Simulation summary

Formula & Case & Functional & Remark & Result \\
\hline
slab model of the monoclinic ZrO$_{2}$ (-101) surface (P21/c, free-standing, 4 cation layers) & unpassivated & r²SCAN+rVV10 & not checked against measurements; the film left that phase as it relaxed, and what it became depends on the search; the k-mesh can miss a band edge & ionisation energy (mean of both faces) 6.62 eV; electron affinity (mean of both faces) 2.34 eV; computed band gap (counting any surface states) 4.28 eV \\
isolated slab with 8 metal-atom layers built from bulk ferroelectric Pca21 HfO$_{2}$ in the (101) orientation & polarized along c, with OH⁻ and H⁺ bound to the positive and negative surfaces respectively, each at a coverage of 2 per 36 Å² & r²SCAN+rVV10 & the same calculation in HSE06 missed its lab check; sensitive to the arrangement of H; the k-mesh can miss a band edge & ionisation energy (from the bulk band edge, polarization's positive face) 5.39 eV; ionisation energy (from the bulk band edge, polarization's negative face) 5.39 eV \\